## Zr2Pd2InSb [I-42d], temperature: 600 K
r²SCAN results
frequency ω at which the normalized cumulative κ_L of 100 nm grains reaches 50%: 75 cm-1
frequency ω at which the normalized cumulative κ_L of 100 nm grains reaches 90%: 155 cm-1

## Sr3TbRhO6 [R-3c], temperature: 600 K
r²SCAN results
frequency ω at which the normalized cumulative κ_L of 100 nm grains reaches 50%: 77 cm-1
frequency ω at which the normalized cumulative κ_L of 100 nm grains reaches 90%: 203 cm-1

## spinel HgAl2S4, temperature: 600 K
r²SCAN results
frequency ω at which the normalized cumulative κ_L of 100 nm grains reaches 50%: 123 cm-1
frequency ω at which the normalized cumulative κ_L of 100 nm grains reaches 90%: 243 cm-1

## CuSO4·H2O [P-1], at 300 K
r²SCAN results
frequency ω at which the normalized cumulative κ_L of 100 nm grains reaches 50%: 64 cm-1
frequency ω at which the normalized cumulative κ_L of 100 nm grains reaches 90%: 191 cm-1

## HfRhBi [F-43m], at 600 K
r²SCAN results
frequency ω at which the normalized cumulative κ_L of 100 nm grains reaches 50%: 71 cm-1
frequency ω at which the normalized cumulative κ_L of 100 nm grains reaches 90%: 128 cm-1

## Mg30NiVO32 [P4/mmm], temperature: 600 K
r²SCAN+U results
frequency ω at which the normalized cumulative κ_L of 100 nm grains reaches 50%: 150 cm-1
frequency ω at which the normalized cumulative κ_L of 100 nm grains reaches 90%: 393 cm-1

## Ba3Hf2VO9 [C2/m], temperature: 300 K
r²SCAN+U results
frequency ω at which the normalized cumulative κ_L of 100 nm grains reaches 50%: 100 cm-1
frequency ω at which the normalized cumulative κ_L of 100 nm grains reaches 90%: 285 cm-1

## Cu3NbTe2S2 [Cmm2], temperature: 300 K
r²SCAN results
frequency ω at which the normalized cumulative κ_L of 100 nm grains reaches 50%: 45 cm-1
frequency ω at which the normalized cumulative κ_L of 100 nm grains reaches 90%: 72 cm-1

## BaMgBiF [P4/nmm], temperature: 300 K
r²SCAN+rVV10 results
frequency ω at which the normalized cumulative κ_L of 100 nm grains reaches 50%: 52 cm-1
frequency ω at which the normalized cumulative κ_L of 100 nm grains reaches 90%: 192 cm-1

## CrTeS [P3m1], at 600 K
r²SCAN+rVV10 results
frequency ω at which the normalized cumulative κ_L of 100 nm grains reaches 50%: 51 cm-1
frequency ω at which the normalized cumulative κ_L of 100 nm grains reaches 90%: 88 cm-1

## Ba2Cu2GaF12 [P-1], temperature: 300 K
r²SCAN results
frequency ω at which the normalized cumulative κ_L of 100 nm grains reaches 50%: 52 cm-1
frequency ω at which the normalized cumulative κ_L of 100 nm grains reaches 90%: 232 cm-1

## CdGeN2 [I-42d], at 600 K
r²SCAN results
frequency ω at which the normalized cumulative κ_L of 100 nm grains reaches 50%: 73 cm-1
frequency ω at which the normalized cumulative κ_L of 100 nm grains reaches 90%: 213 cm-1

## MgCd2Se2S [Cmc2_1], temperature: 300 K
r²SCAN+rVV10 results
frequency ω at which the normalized cumulative κ_L of 100 nm grains reaches 50%: 38 cm-1
frequency ω at which the normalized cumulative κ_L of 100 nm grains reaches 90%: 115 cm-1

## TeSe2 [C2], temperature: 300 K
r²SCAN+rVV10 results
frequency ω at which the normalized cumulative κ_L of 100 nm grains reaches 50%: 39 cm-1
frequency ω at which the normalized cumulative κ_L of 100 nm grains reaches 90%: 90 cm-1

## AgS2 [C2/m], at 600 K
r²SCAN+rVV10 results
frequency ω at which the normalized cumulative κ_L of 100 nm grains reaches 50%: 48 cm-1
frequency ω at which the normalized cumulative κ_L of 100 nm grains reaches 90%: 86 cm-1

## kesterite Cu2BeSnSe4, temperature: 300 K
r²SCAN results
frequency ω at which the normalized cumulative κ_L of 100 nm grains reaches 50%: 48 cm-1
frequency ω at which the normalized cumulative κ_L of 100 nm grains reaches 90%: 81 cm-1

## CaMn2As2 [P-3m1], temperature: 600 K
r²SCAN results
frequency ω at which the normalized cumulative κ_L of 100 nm grains reaches 50%: 78 cm-1
frequency ω at which the normalized cumulative κ_L of 100 nm grains reaches 90%: 153 cm-1

## beta-OsP4, temperature: 300 K
r²SCAN results
frequency ω at which the normalized cumulative κ_L of 100 nm grains reaches 50%: 101 cm-1
frequency ω at which the normalized cumulative κ_L of 100 nm grains reaches 90%: 233 cm-1

## AgInSiS4 [I-4], at 300 K
r²SCAN results
frequency ω at which the normalized cumulative κ_L of 100 nm grains reaches 50%: 35 cm-1
frequency ω at which the normalized cumulative κ_L of 100 nm grains reaches 90%: 83 cm-1

## Cr5Ge3 [I4/mcm], at 600 K
r²SCAN results
frequency ω at which the normalized cumulative κ_L of 100 nm grains reaches 50%: 76 cm-1
frequency ω at which the normalized cumulative κ_L of 100 nm grains reaches 90%: 205 cm-1

## Y2MoO5 [Pnma], temperature: 300 K
r²SCAN+U results
frequency ω at which the normalized cumulative κ_L of 100 nm grains reaches 50%: 97 cm-1
frequency ω at which the normalized cumulative κ_L of 100 nm grains reaches 90%: 226 cm-1

## Gd2HfO5 [Pnma], at 300 K
r²SCAN results
frequency ω at which the normalized cumulative κ_L of 100 nm grains reaches 50%: 68 cm-1
frequency ω at which the normalized cumulative κ_L of 100 nm grains reaches 90%: 168 cm-1

## MgHg2Te3 [Cmc2_1], temperature: 300 K
r²SCAN+rVV10 results
frequency ω at which the normalized cumulative κ_L of 100 nm grains reaches 50%: 25 cm-1
frequency ω at which the normalized cumulative κ_L of 100 nm grains reaches 90%: 74 cm-1

## Hg2GeO4 [Fddd], temperature: 600 K
r²SCAN+rVV10 results
frequency ω at which the normalized cumulative κ_L of 100 nm grains reaches 50%: 47 cm-1
frequency ω at which the normalized cumulative κ_L of 100 nm grains reaches 90%: 179 cm-1